| crystal | system | theory | minimum center–ligand bond length r(W–Cl) [Å] | longest W(center)–Cl(ligand) distance [Å] | tungsten–nitrogen distance [Å] | θ_min(Cl–W–Cl) [degrees] | θ_max(Cl–W–Cl) [degrees] | smallest Cl–W–N bond angle [degrees] |
|---|---|---|---|---|---|---|---|---|
| gaseous WCl5(NiPr2) | name: pentachloro(diisopropylamido)tungsten | ωB97X-D3(BJ) | 2.297 | 2.334 | 1.919 | 87 | 177 | 91 |